formula & space group & functional & remark & mixing energy relative to Ba₄PI₅ and Ba₄PBr₅ in the C2/m structure [meV per atom] \\
\hline
Ba₄BrI₄P & C2/m, #12 & r2SCAN meta-GGA & doubtful: the cell and its end members may not have kept one structure & 11.22 \\